Computed values

According to SevenNet-l3i5 (machine-learned potential), ZrO2 (space group Pca21) has a Debye temperature ΘD from the average sound velocity of 575.0 K. At the PET-OMat-S (machine-learned potential) level, WO3 (space group Pm-3m) shows a Debye temperature ΘD from the average sound velocity of 588.4 K. As measured, WO3 (phase not stated) has a Debye temperature of 380 K (1 to 55 K, calorimetric, heat capacity). At the DFT (PBE) level, B2SbAs (space group P-4m2) shows a Debye temperature ΘD from the average sound velocity of 546.7 K. According to r2SCAN meta-GGA, Pb3Si (space group P-4m2) has a Debye temperature ΘD from the average sound velocity of 124.3 K.